{"compound": "5-atom Sn nanocluster on a single-layer 1T-HfS₂ nanosheet", "system": "lowest-energy structure found, unreacted with the surface", "method": "PBEsol", "remark": "the same calculation in r2SCAN+rVV10 missed its lab check", "energy gain per atom on clustering of isolated adatoms (positive if clustering is favorable) [eV]": 0.20, "energy required to detach a single atom from the cluster onto the bare surface as an isolated adatom [eV]": 0.09, "E_frag (3 + 2 atoms, fragments adsorbed) [eV]": 1.17}